{"formula": "surface reaction CH3NH2* → CH3NH* + H* on the Si-terminated PtSi(011) surface (axes b < a < c)", "xc": "r2SCAN+rVV10//rev-vdW-DF2", "remark": "not checked against measurements", "reaction energy for separately adsorbed reactants and products [eV]": -0.62}
{"formula": "anti-NiAs-type NbN", "xc": "PBEsol + Boltzmann transport with electron-phonon scattering", "remark": "the same calculation in r2SCAN missed its lab check", "phonon-limited electrical resistivity along a at 295 K [μΩ-cm]": 15.4, "ρph along the c axis at 295 K [μΩ-cm]": 12.4, "electron-phonon resistivity ρe-ph at 295 K (inverse of the orientationally averaged conductivity) [μΩ-cm]": 14.3, "electron mean free path λ at 295 K, from the ρλ product and the phonon-limited resistivity [nm]": 14.6}
{"formula": "alpha-cristobalite SiO2 (101) surface, single silanol coverage 4.9 /nm²", "case": "reaction O-Hf(NEtMe)3* + O → O-Hf(NEtMe)2(NMeCHMe)* + OH (hydrogen abstraction by a radical; following O-H* + Hf(NEtMe)4 → O-Hf(NEtMe)3* + HNEtMe; the grafted Hf is bonded to one O and one OH of the surface), A = 1.63 nm² per surface cell", "xc": "r2SCAN+rVV10", "zero-point vibrational contribution to the energy of reaction, from isolated reactants to isolated products [eV]": -0.13}
{"formula": "N_O in amorphous In-Ga-Zn-O (In:Ga:Zn = 1:1:2)", "case": "at an O site with original bond lengths of 1.80 and 1.88 Å (Ga–O) and 1.96 Å (Zn–O)", "xc": "DD-PBE0", "remark": "a learned potential made the glass; not checked against measurements, and a related check on crystals missed; one site in one model", "(+/−) defect level below the bottom of the conduction band [eV]": 1.63, "(+/−) defect level above the top of the valence band [eV]": 1.92}